r²SCAN+rVV10 run on Ca3PdSb2 (Pnma, #62), 121Sb Mössbauer spectrum finished: average isomer shift relative to InSb = 1.67 mm/s